Computed values

With r²SCAN, we obtain for Al6Re (Cmcm, no. 63) (remark: not checked against measurements) a G/A (ballistic) across (001) of 0.319 ×10¹⁵ S/m², a G/A (ballistic) across (100) of 0.190 ×10¹⁵ S/m², a G/A (ballistic) across (010) of 0.288 ×10¹⁵ S/m², a G/A (ballistic) across (110) of 0.242 ×10¹⁵ S/m², a G/A (ballistic) across (101) of 0.244 ×10¹⁵ S/m² and a G/A (ballistic) across (011) of 0.286 ×10¹⁵ S/m².